## α-Al2O3, germanium replacing aluminum (Ge_Al), total magnetic moment 0 μB for q = -1 and 1 μB for q = -2
HISS results
remark: one charge is never the lowest (negative U)
generalized coordinate change ΔQ, charge states -1/-2: 4.40 amu^½ Å
largest single-atom relaxation between charge states -1 and -2: 0.47 Å

## C2H6 on the clean rutile SnO2(110) surface, 0.78 intact molecules per nm²
r²SCAN+rVV10 results
remark: depends on the slab's thickness
adsorption energy (negative if bound): -0.57 eV